First-principles data

Crystal	Space group	Theory	Remark	Effective mass of electrons [m0]
NaHgBiF6	P3	DFT (PBEsol)	-	2.46
Ba3In2O5Se	P4/mmm	HSE12s	-	0.25
tetragonal LaLuCu₂O₂S₂	P4mm, #99	PBEsol+U	-	0.30
tetragonal Al₄GeAs₂Se	I-42m, #121	DFT-LDA	-	0.32
trigonal Ti₂Si₃C₅	P3m1, #156	GLLB-SC	doubtful	0.99
monoclinic YTl₂BiSe₂S₂	P2/m, #10	r2SCAN meta-GGA	-	0.20
Ga2Te5	Cmc21	BEEF-vdW	-	0.34
Sn2OFBr	Cmme	DFT-LDA	-	0.29
orthorhombic ScMoN₃	Cmcm, #63	r2SCAN meta-GGA	-	0.76
monoclinic CaSiGeO₅	C2/c, #15	r2SCAN+rVV10	-	0.46
orthorhombic ordered FrCs₃Te₁.₅Se₀.₅	Fmm2, #42	SCAN	-	0.32
Ca3ZnO4	Cmmm	r2SCAN+D3(BJ)-ATM	-	0.37
Mg2PbSeS2	C2/m	r2SCAN meta-GGA	doubtful	0.40
cubic ordered Rb₀.₂₅Li₁.₇₅O	P-43m, #215	r2SCAN meta-GGA	-	0.61
monoclinic SnGe₄O₉	C2, #5	AK13	-	1.56
monoclinic Ag₂LiAsTe₂Se₂	C2, #5	EV93	doubtful	0.51
rhombohedral ordered MgS₀.₂Te₀.₈	R3m, #160	MS1	-	0.29
tetragonal ordered Mg₀.₅Zn₀.₅SiP₂	I-4, #82	AK13	doubtful	0.45
Ca3ZnN2O	P4/mmm	TM	-	1.04
tetragonal ScZrTaO₆	P4₂nm, #102	DFT (PBEsol)	-	1.37
orthorhombic NaLi₂Zr₃Rh₃Sn₃	Imm2, #44	SG4	doubtful	2.34
orthorhombic ordered In₀.₅Al₀.₅As₀.₂₅Sb₀.₇₅	Pmm2, #25	TM	doubtful	0.14
tetragonal Li₅PTe	P4/mmm, #123	MS0	-	0.42
orthorhombic Pb₃ZnSTe₃	Amm2, #38	DFT-LDA	-	0.17